First-principles data

[r2SCAN] As replacing Si at the interface between Si(001) and SiO2, dimer interface model, 1.69×10¹⁴/cm² (remark: an idealized interface; this method failed its lab check): segregation energy from bulk Si = -0.10 eV
[r2SCAN] Si→Sb substitution at the CoSi2/Si(111) interface (type B), 0.65×10¹⁴/cm² (remark: the contact is strongly strained; an idealized interface; this method failed its lab check): segregation energy from bulk Si = -0.67 eV, E(solute at interface) − E(solute in bulk CoSi2) = -1.12 eV
[r2SCAN] NiSi(001)/Si(001), O interstitial at the interface, 1.12×10¹⁴/cm² (remark: another sort of site lies lower; the contact is strongly strained; an idealized interface; this method failed its lab check): segregation energy from bulk Si = -0.98 eV, E(solute at interface) − E(solute in bulk NiSi) = -3.15 eV, impurity energy in bulk NiSi relative to bulk silicon = 2.17 eV
[r2SCAN] Se_N at the Pt(001)/GaN(0001) interface, 1.42×10¹⁴/cm² (remark: the reference site may not be converged; a lone dopant may differ; an idealized interface; this method failed its lab check on Si and Ge): E(solute at interface) − E(solute in bulk GaN) = -2.23 eV